DFT results

We ran HSE06 on Sr₄Hf₃O₁₀ (I4/mmm) and found that its high-frequency relative permittivity is 3.74, its refractive index (RI) is 1.94, its Δn is 0.006, its electronic zero-frequency reflectivity R(0) is 0.102 and its electronic polarizability volume is 28.1 Å³ per formula unit.
We ran HSE06 on ZnMnO(AsO4) (Pnma) and found that its high-frequency relative permittivity is 3.59, its refractive index (RI) is 1.89, its Δn is 0.270, its electronic zero-frequency reflectivity R(0) is 0.095 and its electronic polarizability volume is 11.2 Å³ per formula unit.
When Ta2Te3 (C2/m) is calculated with r2SCAN, the temperature coefficient of resistivity at 300 K is 0.34 % per K, the resistivity ρ at T = 77 K is 46 micro-ohm cm, the resistivity of a 8 nm nanowire along the most favorable of the three axes at 300 K is 180 micro-ohm cm, the current-weighted electron mean free path at 300 K is 2.9 nm, the Drude relaxation time at 300 K is 8.6 fs and the electronic part of the thermal conductivity at 300 K derived from the electrical resistivity via the W–F law is 3.4 W/m·K.
When pyrargyrite Ag₃SbS₃ is calculated with HSE06+SOC, the intrinsic σ/τ along the a axis at 900 K is 0.00025 ×10¹⁸ per Ω m s and the undoped electrical conductivity over relaxation time along the c axis at 900 K is 0.00020 ×10¹⁸ per Ω m s.